DFT results

H2O2 adsorbed on GaN(0001) with OH on 3/4 of the top Ga atoms and H2O on the remaining 1/4, coverage 0.95 per nm², reacted: split into O2H (on Ga) and H (on O), 1 O-H bond opened
functional: HSE06-D3//r2SCAN+rVV10
remark: not checked against measurements; the slab has an unscreened polarization field; the surface is metastable, as it has a lower form; other products may be lower
reactive adsorption energy relative to the gas-phase molecule (negative = exothermic): -0.87 eV

SiH3 adsorbed on Si(111), with one H on each top Si atom, coverage 0.87 per nm², reacted: SiH4 (with H from the surface, unbound)
functional: rev-vdW-DF2//r2SCAN+rVV10
remark: not checked against measurements; other products may be lower
reactive adsorption energy relative to the gas-phase molecule (negative = exothermic): -0.73 eV

CO on OCH3-functionalized α-cristobalite SiO2(101) (4.9 OCH3 per nm²), coverage 0.61 per nm², reacted: C2H3O (with CH3 from the surface, on O)
functional: r2SCAN+rVV10
remark: not checked against measurements; other products may be lower
reactive adsorption energy relative to the gas-phase molecule (negative = exothermic): -1.58 eV

InMe3 adsorbed on GaAs(110), with one OH on each top Ga and one H on each top As, coverage 0.74 per nm², reacted: split into InC2H8O (with H2O from the surface, unbound) and CH3 (on Ga), 1 In-C bond opened
functional: HSE06-D3//r2SCAN+rVV10
remark: not checked against measurements; the surface is metastable, as it has a lower form; other products may be lower
reactive adsorption energy relative to the gas-phase molecule (negative = exothermic): -1.86 eV

SiMe4 adsorbed on fluorinated rutile SnO2(110), with 4.7 terminal F and 4.7 bridging F per nm², coverage 0.78 per nm², reacted: split into SiC2H6 (on F) and C2H6 (unbound), 2 Si-C bonds opened and 1 C-C bond formed
functional: r2SCAN+rVV10
remark: not checked against measurements; electrons probably enter the slab's conduction band, so it's sensitive to the cell and method; depends on the slab's thickness; other products may be lower
reactive adsorption energy relative to the gas-phase molecule (negative = exothermic): -2.20 eV

CF3COOH/monoclinic HfO2(-111) adsorption system, bare surface, coverage 0.76 per nm², reacted: split into C2O2F3 (on Hf) and H (on O), 1 O-H bond opened
functional: r2SCAN+rVV10
remark: not checked against measurements; other products may be lower
reactive adsorption energy relative to the gas-phase molecule (negative = exothermic): -3.11 eV

MgCp2 adsorbed on bare rutile TiO2(110), coverage 0.87 per nm², reacted: split into MgC5H5 (on O) and C5H5 (on Ti), 5 Mg-C bonds opened
functional: r2SCAN+rVV10
remark: not checked against measurements; depends on the slab's thickness; other products may be lower
reactive adsorption energy relative to the gas-phase molecule (negative = exothermic): -1.95 eV

TaCl5 on the unpassivated (10-10) face of wurtzite ZnO, coverage 0.75 per nm², reacted: split into TaCl3 (on O and Zn) and 2 × Cl (on Zn), 2 Ta-Cl bonds opened
functional: ωB97M-V//r2SCAN+rVV10
remark: not checked against measurements; other products may be lower
reactive adsorption energy relative to the gas-phase molecule (negative = exothermic): -4.32 eV

ZnEt2 adsorbed on AlN(0001), with three F for every four top Al atoms, coverage 1.00 per nm², reacted: split into ZnC2H5 (on F) and C2H5 (on Al), 1 Zn-C bond opened
functional: ωB97M-V//r2SCAN+rVV10
remark: not checked against measurements; the slab has an unscreened polarization field; other products may be lower
reactive adsorption energy relative to the gas-phase molecule (negative = exothermic): -3.03 eV